First-principles data

When a sheet of VCrBr6 is calculated with DFT-HSE06 (remark: doubtful: it includes the strain energy of another functional's geometry), the mixing energy relative to isostructural CrBr$_3$ and VBr$_3$ sheets is 67.02 meV per atom.